DFT results

wurtzite GaN (P63mc), Hg on Ga's site, charge +1, spin 1, about Cs symmetry, nucleus: Ga with 4 N at 1.93 to 1.96 Å, 3.92 Å from the atom with the most spin, mean of 2 alike by r²SCAN on HSE06 geometries (remark: the isotropic part lacks core polarization; in a test radical the isotropic part was over 25% off the all-electron value) => ⁶⁹Ga isotropic hyperfine coupling -20.2 MHz, b(⁶⁹Ga) (axial hf term, A∥ = a + 2b) 1.16 MHz